Calculated properties

compound, space group, system, theory, remark, result, measured
PtPdAgMg, Pmmm, -, HSEsol, without LO-TO splitting, maximum zone-center phonon frequency (no LO-TO splitting) 256 cm^-1, -
Hf2VPt, Fm-3m, -, DFT (r2SCAN), -, magnetic moment 0.35 μ_B/atom, -
NaGaSTe, Cc, -, WC, -, average volume per atom 27.5 Å³/atom, -
MgYCuP2, P3m1, -, TASK, -, me* 0.46 m₀, -
Hg2CdZnTe4, I-4, -, DFT (r2SCAN), without LO-TO splitting, maximum zone-center phonon frequency (no LO-TO splitting) 170 cm^-1, -
L1₂-ordered Pd3Ag, -, -, vdW-DF2, doubtful, average Fermi velocity 2.634 10⁵ m/s, -
Ti2CoS3, P6_322, -, DFT (PBEsol), not the ground state, magnetic moment 0.26 μ_B/atom, -
LiBiTi2O6, P4mm, -, PBE0, without LO-TO splitting, maximum zone-center phonon frequency (no LO-TO splitting) 853 cm^-1, -
Hf4GeSi, I422, -, DFT (r2SCAN), -, average volume per atom 18.9 Å³/atom, -
SrPbCu2Sb2, P-3m1, -, DFT (r2SCAN), -, DOS within ~0.2 eV of EF 0.151 states/eV per atom, -
MgScWO4, Imma, -, hybrid DFT (HSE06), -, average volume per atom 11.3 Å³/atom, -
HfSiO4, I41/amd, -1% biaxial strain in the (100) plane, RS-DDH, -, calculated lowest direct band-gap energy E_dir 8.582 eV, -
Ga3VO7, R3m, +1% (11-20) biaxial strain, DFT (PBEsol), without LO-TO splitting, maximum zone-center phonon frequency (no LO-TO splitting) 990 cm^-1, -
MgAg2GeS4, P-42m, -, AM05, -, calculated lowest direct band-gap energy E_dir 0.525 eV, -
Cu2SiS2Te, Imm2, pressure: 4 GPa, hybrid DFT (HSE06), -, calculated lowest direct band-gap energy E_dir 1.963 eV, -
CdI2-type stannic selenide, -, uniaxially strained by +2.25% along [1-100], r2SCAN+D3(BJ)-ATM, -, calculated E_gap 0.82 eV, SnSe2 (P-3m1): band gap 1.0 eV (n-type)